Within DFT (r2SCAN), Fr2RbScF6 [Fm-3m] is found to have an electron DOS effective mass of 0.42 m₀, an effective density of states at the conduction band edge at 300 K of 6.7e+18 cm⁻³, an energy difference between the first and second conduction bands of 0.62 eV, a hole effective mass m$_{p}$* of 34 m₀ and an energy offset between the first and second valence bands of 0.00 eV.
Rb3ZnH5 [I4/mcm] was studied in DFT (r2SCAN), where its V$_{zz}$(Zn) equals -0.83 ×10²¹ V/m², its (V$_{xx}$ − V$_{yy}$)/V$_{zz}$ at the Zn site equals 0.00, its magnitude of the Zn quadrupole coupling constant equals 2.45 MHz and its highest nuclear quadrupole resonance frequency of zinc equals 0.734 MHz.
Within hybrid DFT (HSE06), Pd8Au2S [P-1] is found to have a computed band gap with SOC of 0.00 eV.
Mg$_{2}$ZrRh$_{4}$Ge [P4/mmm] was studied in DFT (r2SCAN), where its real relative permittivity (n² − k²) at 633 nm equals 7.4 and its absorptive part ε$_{2}$ of the complex permittivity for 633 nm light equals 24.